Calculated properties

Within LDA, the (111) surface of K2S (Fm-3m) (8.3 Å film) is found to have a surface formation energy of 0.23 J m-2.

hexagonal LuSc₇Te (P-6) was studied in SevenNet-0 (machine-learned potential), where its G_VRH equals 13.67 GPa, its Young's modulus E in the Hill approximation equals 38.24 GPa, its Γ-point frequency of the computational cell's topmost phonon branch equals 189.9 cm⁻¹, its E_mix (ref. Lu₈Te and Sc₈Te, both P-62m) equals 7.872 meV/atom, its isotropic Poisson ratio (VRH) equals 0.398 and its polycrystalline longitudinal elastic wave velocity vl equals 4.214 km s⁻¹.

Within PBEsol, monoclinic RbH₂ZnOI₃ (Cc) is found to have a hole effective mass (harmonic mean over directions) of 0.854 m0.

Within r2SCAN, TaNbW2S5O3 (Cm) is found to have a formation energy of -1.30 eV/atom.

A (110)-oriented surface of tetragonal TiTaO₄ (I4₁md) (4.7 Å thin film) was studied in PW91, where its D(E) averaged from about 0.2 eV below to about 0.2 eV above EF equals 0.409 states/eV per atom, its spin polarisation near the Fermi level equals 92.48 % and its max. atomic spin moment ms equals 0.663 Bohr magnetons.

A neutral Ga antisite on the Sb site (site 2 of 2) in monoclinic Ga₅P₂AsSb₂ (Cm) (30-atom simulation cell) was studied in PBEsol, where its total magnetic moment per cell equals 0.030 Bohr magnetons and its max. atomic spin moment ms equals 0.003 Bohr magnetons.

A (110)-oriented surface of Heusler LiAg₂Sn (Fm-3m) (9.3 Å thin film) was studied in PET-OMAD-S (machine-learned potential), where its surface formation energy equals 0.66 J m-2.

Within MACE-MPA-0+D3(BJ) (machine-learned potential), a substitutional Sn impurity at the Al site (6-fold site) in monoclinic Sc₃YAl₂N₆ (C2) (1/6 substitution) is found to have a substitution energy of 2.65 eV.

A (100)-oriented surface of monoclinic AlCu (C2/m) (3.8 Å thin film) was studied in PBEsol, where its work function φ equals 4.38 eV.

Within r²SCAN+D4, a (11-20)-oriented surface of 2H-copper indium oxide (8.4 Å thin film) (remark: doubtful: it includes the strain energy of another functional's geometry) is found to have a surface formation energy of 1.18 J m-2.

Within PET-OMAD-S+D3(BJ) (machine-learned potential), monoclinic CuAlSSe (Cc) is found to have a G_VRH of 28.35 GPa and a Young's modulus E in the Hill approximation of 76.55 GPa.

Within r2SCAN, orthorhombic diniobium pentoxide (Pbam) (remark: doubtful) is found to have a mean nearest-neighbour (NN) spacing of 1.848 Å, a cell parameter a of 5.505 Å and a cell parameter along the b axis of 12.30 Å.

Within r2SCAN, a substitutional Ta impurity at the Nb site in a sheet of NbSSe (in-plane strain εxx = εyy = +1%, 25% Ta) (remark: doubtful) is found to have a work function φ of 5.79 eV.

A (010)-oriented surface of monoclinic InAlB₂Sb₄ (Cm) (6.1 Å thin film) was studied in PET-OMat-S (machine-learned potential), where its surface formation energy equals 0.21 J m-2.

A (010)-oriented surface of monoclinic CaCd₂C₃N₆ (C2/m) (16.0 Å thin film) was studied in SCAN, where its calculated band-gap energy equals 2.81 eV.

Within r²SCAN+rVV10, a two-dimensional crystal of hexagonal TlGaSeTe (P6₃mc) (layer count 2) is found to have a calculated band-gap energy of 0.00 eV.

Within PBEsol, SiO2 (P6422) is found to have a formation energy of -2.76 eV/atom. In experiments on SiO2 (alpha quartz, P3121), the formation enthalpy is -910.7 kJ/mol (single crystal, 298.15 K).

A neutral Mo vacancy (next to 6 Se) in monoclinic W₂Mo₂SSe₇ (Pm) (24-atom simulation cell) was studied in HSE06, where its calculated occupied-unoccupied gap equals 0.076 eV.

Within vdW-DF-cx, a (010)-oriented surface of orthorhombic ditantalum pentoxide (Cmmm) (6.6 Å thin film) is found to have a VBM depth below vacuum of 5.52 eV.

Within PBE, a (100)-oriented surface of orthorhombic dipotassium trisulfide (Cmc2₁) (3.7 Å thin film) is found to have a mean nearest-neighbour (NN) spacing of 2.474 Å, a height difference between the highest and lowest nuclei in the film of 3.355 Å and a shortest interatomic distance of 2.092 Å.

A neutral Zr vacancy in ZrTiSi2 (Pmc21) (32-atom cell, from the pure elements) was studied in PBEsol, where its E_f equals 3.80 eV.

Within PBEsol, a (11-20)-oriented surface of trigonal VSiC₂ (P3m1) (4.7 Å thin film) is found to have a mean nearest-neighbour (NN) spacing of 1.843 Å, a height difference between the highest and lowest nuclei in the film of 3.321 Å and a shortest interatomic distance of 1.794 Å.

Within r²SCAN+D3(BJ), monoclinic In₄Se₃S (C2/m) is found to have an electron effective mass m* of 0.13 m0.

orthorhombic PtPdGe₂ (Pmn2₁) was studied in PET-MAD-S 1.6 (machine-learned potential), where its B0 equals 130 GPa.